DFT results

* reaction C2H5* + O* → CH3CH* + OH* on the Mo(321) surface: harmonic transition-state theory on RPBE//rev-vdW-DF2 log10 of the forward reaction rate per site in s⁻¹ at unit coverages and 200 °C -2.7, log10 of the forward reaction rate per site in s⁻¹ at unit coverages and 300 °C -0.1, log10 of the forward reaction rate per site in s⁻¹ at unit coverages and 400 °C 1.8, log10 kb (s⁻¹ per site, unit coverages) at 300 °C 6.3
* the reaction Al(iPr-amd)* → Al* + iPr-amd* on Cu(111), iPr-amd: N,N'-diisopropylacetamidinate: harmonic transition-state theory on r2SCAN+rVV10//rev-vdW-DF2 (remark: the same calculation in rev-vdW-DF2 missed its lab check on barriers) lg(k_fwd/s⁻¹) at 200 °C -9.3, lg(k_fwd/s⁻¹) at 300 °C -5.8, lg(k_fwd/s⁻¹) at 400 °C -3.3, log10 kb (s⁻¹ per site, unit coverages) at 300 °C 11.0
* cyclo[C(CH2CH2)CH(O)CHCHCHCH]* → cyclo[C(CH2CH)CH(O)CHCHCHCH]* + H* on Ru(10-11): harmonic transition-state theory on optB88-vdW//rev-vdW-DF2 (remark: the same calculation in rev-vdW-DF2 missed its lab check on barriers) lg(k_fwd/s⁻¹) at 200 °C 10.7, lg(k_fwd/s⁻¹) at 300 °C 11.2, lg(k_fwd/s⁻¹) at 400 °C 11.5, log10 kb (s⁻¹ per site, unit coverages) at 300 °C 7.5
* the reaction Ta(CH3)Cl* → Ta(CH3)* + Cl* on Al-terminated Al3Ta(110): harmonic transition-state theory on optB88-vdW//rev-vdW-DF2 (remark: the same calculation in rev-vdW-DF2 missed its lab check on barriers) lg(k_fwd/s⁻¹) at 200 °C 4.4, lg(k_fwd/s⁻¹) at 300 °C 5.8, lg(k_fwd/s⁻¹) at 400 °C 6.8, log10 kb (s⁻¹ per site, unit coverages) at 300 °C 11.5
* the reaction Al(CH3CH(CH2)CH3)2Br* → Al(CH3CH(CH2)CH3)2* + Br* on Al/Sc-terminated Al3Sc(111): harmonic transition-state theory on optB88-vdW//rev-vdW-DF2 (remark: the same calculation in rev-vdW-DF2 missed its lab check on barriers; no saddle, as the path falls straight to the products) lg(k_fwd/s⁻¹) at 200 °C 12.3, lg(k_fwd/s⁻¹) at 300 °C 12.4, lg(k_fwd/s⁻¹) at 400 °C 12.5, log10 kb (s⁻¹ per site, unit coverages) at 300 °C 10.7, log10 of the reactive uptake coefficient per gas-surface collision at T = 300 °C 0.0
* elementary step CNH2* + * → CNH* + H* on Co(0001): harmonic transition-state theory on RPBE//rev-vdW-DF2 lg(k_fwd/s⁻¹) at 200 °C -0.2, lg(k_fwd/s⁻¹) at 300 °C 2.0, lg(k_fwd/s⁻¹) at 400 °C 3.5, log10 kb (s⁻¹ per site, unit coverages) at 300 °C 2.1
* the reaction AlH(CH3)2I* → Al(CH3)2I* + H* on Al-terminated Al3Ti(110): harmonic transition-state theory on r2SCAN+rVV10//rev-vdW-DF2 (remark: the same calculation in rev-vdW-DF2 missed its lab check on barriers; a bond is so stretched that an adsorbate may be little more than its pieces) lg(k_fwd/s⁻¹) at 200 °C 11.7, lg(k_fwd/s⁻¹) at 300 °C 11.9, lg(k_fwd/s⁻¹) at 400 °C 12.0
* CHOH_ads → CH_ads + OH_ads on Mo2N(001) (β phase, Mo/N surface termination): harmonic transition-state theory on RPBE//rev-vdW-DF2 (remark: the program warned about an electronic state; the saddle has no imaginary mode on a rigid slab) lg(k_fwd/s⁻¹) at 200 °C 11.3, lg(k_fwd/s⁻¹) at 300 °C 11.6, lg(k_fwd/s⁻¹) at 400 °C 11.8
* reaction Ni(tmeda)Cl2* → NiCl2* + tmeda* on Ni-terminated δ-Ni2Si(100) (axes b < a < c), tmeda: tetramethylethylenediamine: harmonic transition-state theory on RPBE//rev-vdW-DF2 (remark: may be bound too weakly, as this method favours another spin; the path may rise further; only an estimate, as no saddle converged) lg(k_fwd/s⁻¹) at 200 °C 11.0, lg(k_fwd/s⁻¹) at 300 °C 11.4, lg(k_fwd/s⁻¹) at 400 °C 11.6, log10 kb (s⁻¹ per site, unit coverages) at 300 °C -0.5, log10 of the reactive uptake coefficient per gas-surface collision at T = 300 °C -0.1
* elementary step *NHN → *NH + *N on the Hf/N-terminated (100) facet of HfN: harmonic transition-state theory on rev-vdW-DF2 (remark: this method missed its lab check on barriers; the program warned about an electronic state; only an estimate, as no saddle converged) lg(k_fwd/s⁻¹) at 200 °C 0.8, lg(k_fwd/s⁻¹) at 300 °C 2.9, lg(k_fwd/s⁻¹) at 400 °C 4.5, log10 kb (s⁻¹ per site, unit coverages) at 300 °C 4.0
* elementary step CH3CH2CH3* → CH3CH2CH2* + H* on the Si-terminated (210) surface of TiSi (cell with b < c < a): harmonic transition-state theory on r2SCAN+rVV10//rev-vdW-DF2 (remark: the same calculation in rev-vdW-DF2 missed its lab check on barriers) lg(k_fwd/s⁻¹) at 200 °C 1.3, lg(k_fwd/s⁻¹) at 300 °C 3.1, lg(k_fwd/s⁻¹) at 400 °C 4.4, log10 kb (s⁻¹ per site, unit coverages) at 300 °C 7.5, log10 of the reactive uptake coefficient per gas-surface collision at T = 300 °C -8.6
* W(CO)6(a) → W(CO)5(a) + CO(a) at the Si-terminated WSi2(112) surface, tetragonal polymorph: harmonic transition-state theory on rev-vdW-DF2 (remark: this method missed its lab check on barriers; the barrier may be far too high, as the path may not begin at the reactant's lowest pose) lg(k_fwd/s⁻¹) at 200 °C 8.9, lg(k_fwd/s⁻¹) at 300 °C 9.4, lg(k_fwd/s⁻¹) at 400 °C 9.8, log10 kb (s⁻¹ per site, unit coverages) at 300 °C 6.2, log10 of the reactive uptake coefficient per gas-surface collision at T = 300 °C -2.7
* the reaction SiH3N(CH3)2* → SiH2N(CH3)2* + H* on Si-terminated ZrSi2(021) (axes c < a < b): harmonic transition-state theory on optB88-vdW//rev-vdW-DF2 (remark: the same calculation in rev-vdW-DF2 missed its lab check on barriers; DFT didn't follow the whole path) lg(k_fwd/s⁻¹) at 200 °C 10.7, lg(k_fwd/s⁻¹) at 300 °C 11.2, lg(k_fwd/s⁻¹) at 400 °C 11.5, log10 kb (s⁻¹ per site, unit coverages) at 300 °C 1.8, log10 of the reactive uptake coefficient per gas-surface collision at T = 300 °C 0.0
* CH3O(ads) → HCHO(ads) + H(ads) on Al-terminated γ-TiAl(110): harmonic transition-state theory on r2SCAN+rVV10//rev-vdW-DF2 (remark: the same calculation in rev-vdW-DF2 missed its lab check on barriers; the slab's lower magnetic state isn't used) lg(k_fwd/s⁻¹) at 200 °C -2.2, lg(k_fwd/s⁻¹) at 300 °C 0.2, lg(k_fwd/s⁻¹) at 400 °C 1.9, log10 kb (s⁻¹ per site, unit coverages) at 300 °C -0.8
* reaction TiCpN* + H* → TiN* + CpH* on N/Ti-terminated TiN(100): harmonic transition-state theory on RPBE//rev-vdW-DF2 (remark: only an estimate, as no saddle converged) log10 of the forward reaction rate per site in s⁻¹ at unit coverages and 200 °C -9.4, log10 of the forward reaction rate per site in s⁻¹ at unit coverages and 300 °C -5.5, log10 of the forward reaction rate per site in s⁻¹ at unit coverages and 400 °C -2.7, log10 kb (s⁻¹ per site, unit coverages) at 300 °C 12.1
* CHNH* dissociation into CH* and NH* on Ir(111): harmonic transition-state theory on rev-vdW-DF2 (remark: this method missed its lab check on barriers) lg(k_fwd/s⁻¹) at 200 °C -0.9, lg(k_fwd/s⁻¹) at 300 °C 1.5, lg(k_fwd/s⁻¹) at 400 °C 3.2, log10 kb (s⁻¹ per site, unit coverages) at 300 °C -4.1
* B2* → 2 B* on Si-terminated tetragonal MoSi2(112): harmonic transition-state theory on optB88-vdW//rev-vdW-DF2 (remark: the same calculation in rev-vdW-DF2 missed its lab check on barriers; the surface itself rearranges; the barrier may be far too high, as the path may not begin at the reactant's lowest pose; only an estimate, as no saddle converged) lg(k_fwd/s⁻¹) at 200 °C 2.6, lg(k_fwd/s⁻¹) at 300 °C 4.5, lg(k_fwd/s⁻¹) at 400 °C 5.8
* CpAl(N(CH3)2)(ads) → Al(N(CH3)2)(ads) + Cp(ads) on the Al/Ni-terminated (110) surface of NiAl: harmonic transition-state theory on optB88-vdW//rev-vdW-DF2 (remark: the same calculation in rev-vdW-DF2 missed its lab check on barriers; no saddle was found on the path) lg(k_fwd/s⁻¹) at 200 °C 3.5, lg(k_fwd/s⁻¹) at 300 °C 5.5, lg(k_fwd/s⁻¹) at 400 °C 6.9, log10 kb (s⁻¹ per site, unit coverages) at 300 °C 11.4
* elementary step CH3NC(CH3)NCH2* + * → CH3NC(CH3)NCH* + H* on Ni(111): harmonic transition-state theory on optB88-vdW//rev-vdW-DF2 (remark: the same calculation in rev-vdW-DF2 missed its lab check on barriers) lg(k_fwd/s⁻¹) at 200 °C 7.4, lg(k_fwd/s⁻¹) at 300 °C 8.5, lg(k_fwd/s⁻¹) at 400 °C 9.2, log10 kb (s⁻¹ per site, unit coverages) at 300 °C 7.5, log10 of the reactive uptake coefficient per gas-surface collision at T = 300 °C 0.0
* SiBr3I_ads → SiBr2I_ads + Br_ads on silicon-terminated TaSi2(10-12): harmonic transition-state theory on r2SCAN+rVV10//rev-vdW-DF2 (remark: the same calculation in rev-vdW-DF2 missed its lab check on barriers) lg(k_fwd/s⁻¹) at 200 °C 7.4, lg(k_fwd/s⁻¹) at 300 °C 8.3, lg(k_fwd/s⁻¹) at 400 °C 9.0, log10 kb (s⁻¹ per site, unit coverages) at 300 °C -5.4, log10 of the reactive uptake coefficient per gas-surface collision at T = 300 °C -4.3
* the reaction CH3NC* → CH2NC* + H* on Ru/Si-terminated CsCl-type RuSi(110): harmonic transition-state theory on RPBE//rev-vdW-DF2 lg(k_fwd/s⁻¹) at 200 °C -8.4, lg(k_fwd/s⁻¹) at 300 °C -5.2, lg(k_fwd/s⁻¹) at 400 °C -2.9, log10 kb (s⁻¹ per site, unit coverages) at 300 °C 7.0
* elementary step HCO* + * → CH* + O* on Pt(111): harmonic transition-state theory on optB88-vdW//rev-vdW-DF2 (remark: the same calculation in rev-vdW-DF2 missed its lab check on barriers) lg(k_fwd/s⁻¹) at 200 °C -10.3, lg(k_fwd/s⁻¹) at 300 °C -6.6, lg(k_fwd/s⁻¹) at 400 °C -3.9, log10 kb (s⁻¹ per site, unit coverages) at 300 °C -1.5
* SiH3OCH(CH3)2* → CH3CH(CH3)O* + SiH3* on Si-terminated C54-TiSi2(111): harmonic transition-state theory on r2SCAN+rVV10//rev-vdW-DF2 (remark: the same calculation in rev-vdW-DF2 missed its lab check on barriers; a lower path, on which other bonds change too, may exist; the barrier may be too low, as DFT didn't follow the whole path; DFT didn't follow the whole path) lg(k_fwd/s⁻¹) at 200 °C 3.7, lg(k_fwd/s⁻¹) at 300 °C 5.0, lg(k_fwd/s⁻¹) at 400 °C 5.9, log10 kb (s⁻¹ per site, unit coverages) at 300 °C 3.4, log10 of the reactive uptake coefficient per gas-surface collision at T = 300 °C -6.3
* cleavage of adsorbed RhO(chd) into surface-bound RhO and chd fragments on Rh(111), chd: 1,3-cyclohexadiene: harmonic transition-state theory on r2SCAN+rVV10//rev-vdW-DF2 (remark: the same calculation in rev-vdW-DF2 missed its lab check on barriers; DFT didn't follow the whole path; the slab's lower magnetic state isn't used) lg(k_fwd/s⁻¹) at 200 °C 3.7, lg(k_fwd/s⁻¹) at 300 °C 5.1, lg(k_fwd/s⁻¹) at 400 °C 6.1, log10 kb (s⁻¹ per site, unit coverages) at 300 °C 7.2